Q: What does LDA give for GeSi3C3Sn (Pm)?
A: The formation energy is 0.33 eV/atom.

Experimentally, CdSiP2 (I-42d) has a formation enthalpy of -108.8 kJ/mol.
Task: estimate the LDA result for cadmium silicon phosphide (P3m1, trigonal).
Answer: formation energy 0.01 eV/atom

Q: What does SevenNet-0 (machine-learned potential) give for BaZrO2 (R3m)?
A: The formation energy is -2.38 eV/atom.

Q: What does r2SCAN give for Ge2 S3 Sn1 (P3m1, trigonal) (remark: doubtful: it relaxed to a cell whose proportions differ from the given one's by over 8%)?
A: The formation energy is -0.24 eV/atom.